First-principles data

We ran r2SCAN+rVV10 on a surface Ir atom (bonded to 9 Ir, and to O of the adsorbate; 0.1 Å above the adsorbate-free surface's top heavy atom; one of 2 alike) beside intact adsorbed O2 on bare Ir(111) (coverage 0.98 per nm²) and found that its shortest Ir–Ir bond is 2.68 Å, its maximum bond distance r_max(Ir–Ir) is 2.78 Å and its Ir(surface)-O(adsorbate) bond distance is 1.96 Å.